DFT results

1. bare (111)-oriented iridium surface, surface Ir atom (bonded to H and 9 Ir, and to B of the adsorbate; 0.1 Å above the adsorbate-free surface's top heavy atom; one of 2 alike) beside reacted B2H6 (split into B2H3 (on Ir) and 3 × H (on Ir)), adsorbed at a surface density of 0.98 × 10¹⁴ per cm²: PBEsol ΔSCF on r²SCAN+rVV10 geometries (remark: its lab check passed, but had no case like this; other products may be lower) core-level Ir 4f7/2 binding energy (from the Fermi level, calibrated to one measured line) 60.54 eV, core-level Ir 4f7/2 binding-energy shift (relative to the substrate's own line) -0.27 eV
2. MoSi2(110) surface step COOH(a) → CO2(a) + H(a) (tetragonal phase, Mo/Si-terminated): RPBE//rev-vdW-DF2 activation barrier from the adsorbed reactant 0.88 eV
3. gas-phase dissociation ZnEt(NEt2)⁺ → Zn(NEt2)⁺ + C2H5: ωB97M-V//ωB97X-D3(BJ) (remark: not checked against measurements) dissociation energy at 0 K 3.01 eV
4. bare Ru(0001) versus methylated amorphous SiO2 (a model of SiOCH), with 2.8 Si-CH3 and 1.4 OH per nm², initial uptake of (benzene)(1,3-cyclohexadiene)ruthenium after the inhibitor bis(dimethylamino)dimethylsilane (100 Pa; a layer with a one-molecule gap in each cell wherever it stays, which leaves SiOCH with none), precursor gas at 10 Pa: transition-state theory on rev-vdW-DF2//r²SCAN+rVV10 (no better than guessing on published processes) (remark: this method missed its lab check on sticking probabilities; first steps on ideal surfaces, not a film's selectivity; one patch of a glass that a learned potential made; the limits are for a further step that takes 1 s or no time; the slab may have a lower form; this approach missed its lab check on selectivity; uptake on Ru(0001) may be too high; uptake on SiOCH may be too low) lower limit of log10 of the uptake rate on Ru(0001) over that on SiOCH (150 °C) 11.1, lower limit of log10 of the uptake rate on Ru(0001) over that on SiOCH (250 °C) 10.2, lower limit of log10 of the uptake rate on Ru(0001) over that on SiOCH (350 °C) 9.6, upper limit of log10 of the uptake rate on Ru(0001) over that on SiOCH (150 °C) 14.4, upper limit of log10 of the uptake rate on Ru(0001) over that on SiOCH (250 °C) 15.4, upper limit of log10 of the uptake rate on Ru(0001) over that on SiOCH (350 °C) 16.1
5. pair of neutral Se and Os atoms in vacuum, lowest state found, V(r)/(Z_1Z_2e²/4πε_0r): scalar-relativistic r²SCAN (remark: not checked against measurements) screening function (0.35 Å apart) 0.0831, screening function (0.4 Å apart) 0.0650, screening function (0.45 Å apart) 0.0516, screening function (0.5 Å apart) 0.0410, screening function (0.6 Å apart) 0.0257, screening function (0.7 Å apart) 0.0167
6. clean (110)-oriented NiAl surface, MoCl5 adsorbed, 0.92 nm² periodic slab model: optB88-vdW//r²SCAN+rVV10 (remark: not checked against measurements) molecular adsorption energy (negative if bound) -3.23 eV
7. TiN(100) (clean surface), F atom (bonded to Mo; 3.9 Å above the adsorbate-free surface's top heavy atom) of intact adsorbed MoF6, adsorbed at a surface density of 0.86 × 10¹⁴ per cm²: r²SCAN ΔSCF on r²SCAN+rVV10 geometries (remark: not checked against measurements) core-level F 1s binding-energy shift (relative to F bonded to Mo in gaseous MoF6, after adding the adsorbate-free surface's work function) -7.69 eV, initial-state part of the F 1s shift (relative to F bonded to Mo in gaseous MoF6, after adding the adsorbate-free surface's work function) -5.20 eV, final-state (screening) part of the F 1s shift (relative to F bonded to Mo in gaseous MoF6, after adding the adsorbate-free surface's work function) -2.49 eV
8. α-Al2O3(0001)-supported Re_6 cluster (bare support), adsorbed without reacting with the surface: r²SCAN+rVV10 (remark: this method missed its lab check; the flat form isn't level) energy of the heaped or upright form less the flat-lying form 0.55 eV
9. OsF⁺ formation from gas-phase OsF2 (e⁻ + OsF2 → OsF⁺ + F + 2e⁻): B2GP-PLYP-D3(BJ)//ωB97X-D3(BJ) (remark: not checked against measurements) thermochemical threshold energy at 0 K 14.07 eV
10. pair of neutral Sc and Te atoms in vacuum, lowest-lying electronic state obtained: scalar-relativistic r²SCAN energy of the next electron configuration found above the lowest (0.3 Å apart) 0.23 eV, energy of the next electron configuration found above the lowest (0.5 Å apart) 0.73 eV, energy of the next electron configuration found above the lowest (0.8 Å apart) 0.35 eV, energy of the next electron configuration found above the lowest (1.1 Å apart) 0.19 eV, energy of the next electron configuration found above the lowest (1.2 Å apart) 0.95 eV, energy of the next electron configuration found above the lowest (1.3 Å apart) 0.51 eV
11. single F-for-O substitution in amorphous-phase InGaZnO4, mean over sites, Fermi level at the conduction band minimum, against ½F2 and ½O2: r2SCAN (remark: a learned potential made the glass; not checked against measurements; some sites trap no further electrons) formation energy (charge +1) -1.04 eV
12. non-crystalline HfO2 with 6.7 surface OH groups per square nanometer, reaction Si(nBu)(OH)3 → C4H11O3Si* + H* (by O-H scission; Si(nBu)(OH)3 = butyltrihydroxysilane), in-plane cell area 1.19 nm², pressure of the gas 10 Pa: transition-state theory on r²SCAN+rVV10 (remark: this method missed its lab check on sticking probabilities; one patch of a glass that a learned potential made; other bonds change too) log10 of the prefactor of the reaction from the adsorbed state in s⁻¹ (250 °C) 12.9, log10 of the rate constant of the reaction from the adsorbed state in s⁻¹ (250 °C) 11.3